First-principles data

At the r2SCAN+rVV10 level, an individual N2 molecule on an unsupported graphene monolayer containing a single-ring six-vacancy cluster with 6 N_C substitutions on its rim (in its physisorption well on the way in) shows a maximal single-atom displacement in the host sheet of 0.02 Å and a net spin magnetic moment μs of 0.00 Bohr magnetons.